First-principles data

Formula, Symmetry, Case, Method, Remark, Result
Y2La2Ge2O, #139, -, r2SCAN meta-GGA, "doubtful: the average over energy may be far from the value at the Fermi level itself, and can even change the other way", density of states within about 0.4 eV of the Fermi level 0.731 states/eV per atom
Ni5Co4Mn3, #38, "neutral manganese monovacancy (VMn) (next to 6 Co and 6 Ni), cell size N_atoms = 24", HSE06 hybrid DFT, -, density of states within about 0.4 eV of the Fermi level 0.312 states/eV per atom; spin polarisation near the Fermi level -29.16 %; net spin moment of the cell 40.79 μB; largest spin moment on one atom 3.792 μB
La3S4, #220, "carbon-on-sulfur substitution (CS), sublattice concentration 1/16", r2SCAN meta-GGA, "doubtful: the average over energy may be far from the value at the Fermi level itself, and can even change the other way", density of states within about 0.4 eV of the Fermi level 0.567 states/eV per atom
TiIr2Ga, I4/mmm, -, r2SCAN meta-GGA, -, density of states within about 0.4 eV of the Fermi level 0.251 states/eV per atom; shear modulus (Hill average) 117.2 GPa; Young's modulus (Hill average) 304.5 GPa; elastic constant C11 371.2 GPa; elastic constant C12 200.5 GPa; elastic constant C13 187.1 GPa
Ta2W5, R-3m, "Hf substituting for W (next to 4 Ta and 4 W), 1 in 20", HISS, -, density of states within about 0.4 eV of the Fermi level 0.405 states/eV per atom
Pt5S3Se6Te, P3m1, "neutral S interstitial, 45-atom cell", rVV10, -, density of states within about 0.4 eV of the Fermi level 0.278 states/eV per atom
W3TaSSe7, #8, "neutral selenium monovacancy (VSe) (site 2 of 7), cell size N_atoms = 24", HSE06 hybrid DFT, "doubtful: the average over energy may be far from the value at the Fermi level itself, and can even change the other way", density of states within about 0.4 eV of the Fermi level 0.062 states/eV per atom
Sc4AsTe3, Cmmm, "Si substituting for As, 1 in 4", r2SCAN+D3(BJ)-ATM, -, density of states within about 0.4 eV of the Fermi level 0.534 states/eV per atom
V6GeSb, #200, "silicon-on-antimony substitution (Si_Sb), sublattice concentration 1/4", r2SCAN meta-GGA, -, density of states within about 0.4 eV of the Fermi level 1.065 states/eV per atom
L21 AlCo2Ta, -, "tungsten-on-aluminum substitution (WAl), sublattice concentration 1/8", DFT-LDA, -, density of states within about 0.4 eV of the Fermi level 0.888 states/eV per atom; spin polarisation near the Fermi level -9.75 %; net spin moment of the cell 14.29 μB; largest spin moment on one atom 0.953 μB
orthorhombic Cu2GeSe3, #44, "gold-on-germanium substitution (AuGe), sublattice concentration 1/5", HSE06 hybrid DFT, -, density of states within about 0.4 eV of the Fermi level 0.222 states/eV per atom
Al9PtMoW, #149, "neutral aluminum monovacancy (VAl) (site 2 of 4), cell size N_atoms = 36", DFT (PBEsol), -, density of states within about 0.4 eV of the Fermi level 0.469 states/eV per atom
RhFe4Cr, #216, "neutral iron monovacancy (VFe), cell size N_atoms = 24", DFT-LDA, doubtful, density of states within about 0.4 eV of the Fermi level 1.226 states/eV per atom; spin polarisation near the Fermi level 9.55 %; net spin moment of the cell 18.27 μB; largest spin moment on one atom 1.864 μB
ScCu6Si2, P4/mmm, "neutral Si vacancy, 36-atom cell", HSE06 hybrid DFT, -, density of states within about 0.4 eV of the Fermi level 0.289 states/eV per atom
Al2Au4ScMg, #166, "neutral gold monovacancy (VAu) (next to 4 Al, 6 Au, 3 Mg and 1 Sc), cell size N_atoms = 32", HSE06 hybrid DFT, -, density of states within about 0.4 eV of the Fermi level 0.337 states/eV per atom
ScYSe2, #166, -, r2SCAN meta-GGA, -, density of states within about 0.4 eV of the Fermi level 0.547 states/eV per atom